First-principles data

Sr3CdO4 (space group Pm-3m, No. 221) by r²SCAN => V/N 16 A^3/atom